DFT results

Calculations on KCa2Ta3O10 (space group P21/m) with DFT (r2SCAN) yield a formation energy of -3.2 eV atom⁻¹.
With DFT (r2SCAN), we obtain for a neutral Ge-site vacancy in NaGeB3O7 (space group No. 33) a M_tot(with vacancy) − M_tot(pristine) of 0.00 μB.
With HSE06+D3, we obtain for WNaO2N (space group No. 19) an average volume per atom of 11 A^3/atom.
Calculations on CsRbTlAlS4 (space group C2/c) with DFT (r2SCAN) yield a formation energy of -1.2 eV atom⁻¹.
Calculations on ScAg3I6 (space group No. 157) with DFT (r2SCAN) yield a B0 of 8 GPa.
Calculations on Mg7CaO8 (space group No. 225) with DFT-PBEsol yield a total magnetic moment per atom of 0.0 Bohr magnetons per atom.
Calculations on Hf4Bi4BaRb6O18 (space group No. 10) with DFT-PBEsol yield a formation energy of -2.2 eV atom⁻¹.
Calculations on C40 NbGe2 with r2SCAN+rVV10 yield a total magnetic moment per atom of 0.0 Bohr magnetons per atom.
Calculations on the (021) surface plane of Co3NbTa2Si3 (space group No. 62) (non-spin-polarized) with DFT (r2SCAN) yield a γ_surf of 3.1 J/m2.
With DFT-PBEsol, we obtain for Al2Tl2Hf8N5 (space group No. 164) a B0 of 156 GPa.
Calculations on InCs3I4 (space group No. 229) with r2SCAN+rVV10 yield an electron density-of-states effective mass of 1.97 mₑ, a DOS effective mass md* for holes of 2.03 mₑ, a minimum energy separation to the next conduction band for states near the CBM of 0.46 eV, a smallest principal value of the conduction-band effective mass tensor of 0.41 mₑ, a m*e along the heaviest axis of 0.41 mₑ and a splitting between the spin-up and spin-down conduction band minima of 0.00 eV.
Calculations on Ni4Nd8O17 (space group No. 141) with r2SCAN+U yield a ρ_calc of 7.59 g/cm^3, a decomposition energy ΔEd (compound minus competing phases) of 45 meV per atom and a total DOS at the Fermi energy of 0.10 per eV per atom.